Within AMSET without the carriers' screening of phonons (r2SCAN's bands fitted to HSE06's, with spin-orbit coupling), AgMg2GaS4 (Pmn21) (temperature: 600, bands: hse06, carriers: holes, doping: 19) is found to have a Seebeck coefficient calculated with AMSET at 600 K and a hole concentration of 10¹⁹ cm⁻³ of 580 μV/K, a (S²σ)_max for hole doping (AMSET, T = 600 K) of 3.3 μW/(cm K²), a maximum p-type power factor along the best axis at 600 K from AMSET of 4.2 μW/(cm K²), an AMSET peak σS² along the most favorable axis divided by σS² along the least favorable axis at equal p-type doping and 600 K of 2.4 and a peak p-type ZT at 600 K with an assumed lattice thermal conductivity of 0.18.
Within AMSET without the carriers' screening of phonons (r2SCAN's bands fitted to HSE06's, with spin-orbit coupling), GeAsSe (Pnna) is found to have a Seebeck coefficient calculated with AMSET at 600 K and a hole concentration of 10¹⁹ cm⁻³ of 532 μV/K and a Fröhlich scattering rate for holes in the pristine material at 600 K of 156.7 per ps.
Within AMSET without the carriers' screening of phonons (r2SCAN's bands fitted to HSE06's, with spin-orbit coupling), SnPbS2 (P2_1/m) (temperature: 600, bands: hse06, carriers: holes, doping: 19) is found to have a Seebeck coefficient calculated with AMSET at 600 K and a hole concentration of 10¹⁹ cm⁻³ of 342 μV/K.
GaZnAgTe3 (Cm) was studied in AMSET without the carriers' screening of phonons (r2SCAN's bands fitted to HSE06's, with spin-orbit coupling), where its Seebeck coefficient calculated with AMSET at 600 K and a hole concentration of 10¹⁹ cm⁻³ equals 335 μV/K and its Fröhlich scattering rate for holes in the pristine material at 600 K equals 70.7 per ps.
Ag2Ga2Te3S (C2) (temperature: 600, bands: hse06, carriers: holes, doping: 19) was studied in AMSET without the carriers' screening of phonons (r2SCAN's bands fitted to HSE06's, with spin-orbit coupling), where its Seebeck coefficient calculated with AMSET at 600 K and a hole concentration of 10¹⁹ cm⁻³ equals 341 μV/K, its (S²σ)_max for hole doping (AMSET, T = 600 K) equals 10.8 μW/(cm K²), its maximum p-type power factor along the best axis at 600 K from AMSET equals 14.3 μW/(cm K²), its AMSET peak σS² along the most favorable axis divided by σS² along the least favorable axis at equal p-type doping and 600 K equals 1.7 and its peak p-type ZT at 600 K with an assumed lattice thermal conductivity equals 0.42.
Bi4Te3S3 (R3m) (temperature: 600, bands: hse06, carriers: holes, doping: 19) was studied in AMSET without the carriers' screening of phonons (r2SCAN's bands fitted to HSE06's, without spin-orbit coupling), where its Seebeck coefficient calculated with AMSET at 600 K and a hole concentration of 10¹⁹ cm⁻³ equals 253 μV/K, its (S²σ)_max for hole doping (AMSET, T = 600 K) equals 3.2 μW/(cm K²), its maximum p-type power factor along the best axis at 600 K from AMSET equals 4.6 μW/(cm K²), its AMSET peak σS² along the most favorable axis divided by σS² along the least favorable axis at equal p-type doping and 600 K equals 10.4 and its peak p-type ZT at 600 K with an assumed lattice thermal conductivity equals 0.17.
ZnCuAgSiTe4 (I-4) (temperature: 600, bands: hse06, carriers: holes, doping: 19) was studied in AMSET without the carriers' screening of phonons (r2SCAN's bands fitted to HSE06's, with spin-orbit coupling), where its Seebeck coefficient calculated with AMSET at 600 K and a hole concentration of 10¹⁹ cm⁻³ equals 344 μV/K, its (S²σ)_max for hole doping (AMSET, T = 600 K) equals 23.0 μW/(cm K²), its maximum p-type power factor along the best axis at 600 K from AMSET equals 23.6 μW/(cm K²), its AMSET peak σS² along the most favorable axis divided by σS² along the least favorable axis at equal p-type doping and 600 K equals 1.1 and its peak p-type ZT at 600 K with an assumed lattice thermal conductivity equals 0.78.
Within AMSET without the carriers' screening of phonons (r2SCAN's bands fitted to HSE06's, with spin-orbit coupling), PbLi2GeS4 (I-42m) (temperature: 600, bands: hse06, carriers: holes, doping: 19) is found to have a Seebeck coefficient calculated with AMSET at 600 K and a hole concentration of 10¹⁹ cm⁻³ of 497 μV/K, a (S²σ)_max for hole doping (AMSET, T = 600 K) of 10.9 μW/(cm K²), a maximum p-type power factor along the best axis at 600 K from AMSET of 13.1 μW/(cm K²), an AMSET peak σS² along the most favorable axis divided by σS² along the least favorable axis at equal p-type doping and 600 K of 2.0 and a peak p-type ZT at 600 K with an assumed lattice thermal conductivity of 0.52.
InBiS3 (Pnma) (temperature: 600, bands: hse06, carriers: holes, doping: 19) was studied in AMSET without the carriers' screening of phonons (r2SCAN's bands fitted to HSE06's, with spin-orbit coupling), where its Seebeck coefficient calculated with AMSET at 600 K and a hole concentration of 10¹⁹ cm⁻³ equals 530 μV/K, its (S²σ)_max for hole doping (AMSET, T = 600 K) equals 5.7 μW/(cm K²), its maximum p-type power factor along the best axis at 600 K from AMSET equals 8.0 μW/(cm K²), its AMSET peak σS² along the most favorable axis divided by σS² along the least favorable axis at equal p-type doping and 600 K equals 1.7 and its peak p-type ZT at 600 K with an assumed lattice thermal conductivity equals 0.29.
Within AMSET without the carriers' screening of phonons (r2SCAN's bands fitted to HSE06's, with spin-orbit coupling), ScB3O6 (C2) is found to have a Seebeck coefficient calculated with AMSET at 600 K and a hole concentration of 10¹⁹ cm⁻³ of 457 μV/K, a Fröhlich scattering rate for holes in the pristine material at 600 K of 617.6 per ps, a fraction of hole scattering due to polar phonons in the pure crystal at 600 K of 86 %, an AMSET peak σS² along the most favorable axis divided by σS² along the least favorable axis at equal p-type doping and 600 K of 2.4 and an electrical conductivity σ computed with AMSET for 10¹⁹ cm⁻³ hole doping at 600 K of 1 S/cm.
AgGa5Te8 (P-42m) was studied in AMSET without the carriers' screening of phonons (r2SCAN's bands fitted to HSE06's, with spin-orbit coupling), where its Seebeck coefficient calculated with AMSET at 600 K and a hole concentration of 10¹⁹ cm⁻³ equals 441 μV/K and its Fröhlich scattering rate for holes in the pristine material at 600 K equals 96.3 per ps.
SiTe (Cmc2_1) was studied in AMSET without the carriers' screening of phonons (r2SCAN's bands fitted to HSE06's, with spin-orbit coupling), where its Seebeck coefficient calculated with AMSET at 600 K and a hole concentration of 10¹⁹ cm⁻³ equals 498 μV/K, its Fröhlich scattering rate for holes in the pristine material at 600 K equals 79.4 per ps, its fraction of hole scattering due to polar phonons in the pure crystal at 600 K equals 79 % and its electrical conductivity σ computed with AMSET for 10¹⁹ cm⁻³ hole doping at 600 K equals 30 S/cm.
Be2CdSe3 (Cmc2_1) (temperature: 600, bands: hse06, carriers: holes, doping: 19) was studied in AMSET without the carriers' screening of phonons (r2SCAN's bands fitted to HSE06's, with spin-orbit coupling), where its Seebeck coefficient calculated with AMSET at 600 K and a hole concentration of 10¹⁹ cm⁻³ equals 385 μV/K, its (S²σ)_max for hole doping (AMSET, T = 600 K) equals 8.7 μW/(cm K²), its maximum p-type power factor along the best axis at 600 K from AMSET equals 9.6 μW/(cm K²), its AMSET peak σS² along the most favorable axis divided by σS² along the least favorable axis at equal p-type doping and 600 K equals 1.3 and its peak p-type ZT at 600 K with an assumed lattice thermal conductivity equals 0.37.
Within AMSET without the carriers' screening of phonons (r2SCAN's bands fitted to HSE06's, with spin-orbit coupling), wurtzite-stannite ZnCu2GeS4 (temperature: 600, bands: hse06, carriers: holes, doping: 19) is found to have a Seebeck coefficient calculated with AMSET at 600 K and a hole concentration of 10¹⁹ cm⁻³ of 400 μV/K and an AMSET peak σS² along the most favorable axis divided by σS² along the least favorable axis at equal p-type doping and 600 K of 1.5.
Ga2Cu2Te3S (C2) was studied in AMSET without the carriers' screening of phonons (r2SCAN's bands fitted to HSE06's, with spin-orbit coupling), where its Seebeck coefficient calculated with AMSET at 600 K and a hole concentration of 10¹⁹ cm⁻³ equals 376 μV/K, its Fröhlich scattering rate for holes in the pristine material at 600 K equals 43.5 per ps, its fraction of hole scattering due to polar phonons in the pure crystal at 600 K equals 92 % and its AMSET peak σS² along the most favorable axis divided by σS² along the least favorable axis at equal p-type doping and 600 K equals 1.2.
Within AMSET without the carriers' screening of phonons (r2SCAN's bands fitted to HSE06's, with spin-orbit coupling), Bi4Te3Se3 (R3m) is found to have a Seebeck coefficient calculated with AMSET at 600 K and a hole concentration of 10¹⁹ cm⁻³ of 305 μV/K, a Fröhlich scattering rate for holes in the pristine material at 600 K of 112.5 per ps, a fraction of hole scattering due to polar phonons in the pure crystal at 600 K of 79 % and an electrical conductivity σ computed with AMSET for 10¹⁹ cm⁻³ hole doping at 600 K of 87 S/cm.
Within AMSET without the carriers' screening of phonons (r2SCAN's bands fitted to HSE06's, with spin-orbit coupling), 2H β-GaSe is found to have a Seebeck coefficient calculated with AMSET at 600 K and a hole concentration of 10¹⁹ cm⁻³ of 313 μV/K and a Fröhlich scattering rate for holes in the pristine material at 600 K of 95.4 per ps.
GaInAsP (R3m) (temperature: 600, bands: hse06, carriers: holes, doping: 19) was studied in AMSET without the carriers' screening of phonons (r2SCAN's bands fitted to HSE06's, without spin-orbit coupling), where its Seebeck coefficient calculated with AMSET at 600 K and a hole concentration of 10¹⁹ cm⁻³ equals 373 μV/K, its (S²σ)_max for hole doping (AMSET, T = 600 K) equals 30.9 μW/(cm K²), its maximum p-type power factor along the best axis at 600 K from AMSET equals 42.2 μW/(cm K²), its AMSET peak σS² along the most favorable axis divided by σS² along the least favorable axis at equal p-type doping and 600 K equals 5.0 and its peak p-type ZT at 600 K with an assumed lattice thermal conductivity equals 1.09.
Ga2Ag2SeS3 (C2) (temperature: 600, bands: hse06, carriers: holes, doping: 19) was studied in AMSET without the carriers' screening of phonons (r2SCAN's bands fitted to HSE06's, without spin-orbit coupling), where its Seebeck coefficient calculated with AMSET at 600 K and a hole concentration of 10¹⁹ cm⁻³ equals 450 μV/K, its (S²σ)_max for hole doping (AMSET, T = 600 K) equals 7.2 μW/(cm K²), its maximum p-type power factor along the best axis at 600 K from AMSET equals 8.3 μW/(cm K²), its AMSET peak σS² along the most favorable axis divided by σS² along the least favorable axis at equal p-type doping and 600 K equals 1.4 and its peak p-type ZT at 600 K with an assumed lattice thermal conductivity equals 0.33.
alpha-GeS was studied in AMSET without the carriers' screening of phonons (r2SCAN's bands fitted to HSE06's, with spin-orbit coupling), where its Seebeck coefficient calculated with AMSET at 600 K and a hole concentration of 10¹⁹ cm⁻³ equals 395 μV/K, its Fröhlich scattering rate for holes in the pristine material at 600 K equals 149.1 per ps, its fraction of hole scattering due to polar phonons in the pure crystal at 600 K equals 92 % and its electrical conductivity σ computed with AMSET for 10¹⁹ cm⁻³ hole doping at 600 K equals 16 S/cm.
Within AMSET without the carriers' screening of phonons (r2SCAN's bands fitted to HSE06's, with spin-orbit coupling), ZnCu2SiSe2S2 (Pc) (temperature: 600, bands: hse06, carriers: holes, doping: 19) is found to have a Seebeck coefficient calculated with AMSET at 600 K and a hole concentration of 10¹⁹ cm⁻³ of 448 μV/K, a (S²σ)_max for hole doping (AMSET, T = 600 K) of 10.7 μW/(cm K²), a maximum p-type power factor along the best axis at 600 K from AMSET of 13.7 μW/(cm K²), an AMSET peak σS² along the most favorable axis divided by σS² along the least favorable axis at equal p-type doping and 600 K of 1.9 and a peak p-type ZT at 600 K with an assumed lattice thermal conductivity of 0.49.
Within AMSET without the carriers' screening of phonons (r2SCAN's bands fitted to HSE06's, with spin-orbit coupling), Bi3AsSe3 (P2_1/m) is found to have a Seebeck coefficient calculated with AMSET at 600 K and a hole concentration of 10¹⁹ cm⁻³ of 238 μV/K, a Fröhlich scattering rate for holes in the pristine material at 600 K of 144.6 per ps, a fraction of hole scattering due to polar phonons in the pure crystal at 600 K of 92 % and an electrical conductivity σ computed with AMSET for 10¹⁹ cm⁻³ hole doping at 600 K of 37 S/cm.
Within AMSET without the carriers' screening of phonons (r2SCAN's bands fitted to HSE06's, with spin-orbit coupling), Al5AgTe8 (P-42m) is found to have a Seebeck coefficient calculated with AMSET at 600 K and a hole concentration of 10¹⁹ cm⁻³ of 500 μV/K and a Fröhlich scattering rate for holes in the pristine material at 600 K of 135.7 per ps.
BiRhSe (P213) was studied in AMSET without the carriers' screening of phonons (r2SCAN's bands fitted to HSE06's, with spin-orbit coupling), where its Seebeck coefficient calculated with AMSET at 600 K and a hole concentration of 10¹⁹ cm⁻³ equals 396 μV/K, its Fröhlich scattering rate for holes in the pristine material at 600 K equals 26.1 per ps, its fraction of hole scattering due to polar phonons in the pure crystal at 600 K equals 85 % and its electrical conductivity σ computed with AMSET for 10¹⁹ cm⁻³ hole doping at 600 K equals 196 S/cm.